Calculations on rhombohedral Zn2CuSr (R-3m) with r2SCAN yield a PDOS(E_F) of strontium 4d orbitals per eV per atom of Sr of 0.75, a PDOS(E_F) of copper 3d orbitals per eV per atom of Cu of 0.082 and a PDOS(E_F) of zinc 3d orbitals per eV per atom of Zn of 0.009.

Calculations on hexagonal AlTi2N (P63/mmc) with r2SCAN yield an absolute value of eQV_zz/h at the aluminum nucleus of 14.4 MHz, a position of the highest-frequency peak in the aluminum NQR spectrum of 4.31 MHz, a V_zz(N) of 0.22 ×10²¹ V/m², a nitrogen electric field gradient (EFG) asymmetry parameter of 0.00, an absolute value of eQV_zz/h at the nitrogen nucleus of 0.108 MHz and a position of the highest-frequency peak in the nitrogen NQR spectrum of 0.081 MHz.